Calculated properties

According to r²SCAN, Ni6SiSe2 [I4mm] has a volume of 12.8 Å³ per atom. According to r²SCAN, CuCdPtO4 [Imma] has a volume of 12.3 Å³ per atom. At the r²SCAN level, Nb₅Pt [Cmmm, #65] shows a volume of 17.5 Å³ per atom. According to r2SCAN+rVV10, Co₅RhTe₁₂ [C2/m, #12] has a volume of 23.3 Å³ per atom.